Calculated properties

We ran SCAN on Cu2In2SSe2Te (C2) (remark: doubtful: it includes the strain energy of another functional's geometry) and found that its enthalpy of mixing ΔH_mix from the C2 end members Cu2In2SSe3 and Cu2In2STe3 is 5.228 meV atom⁻¹.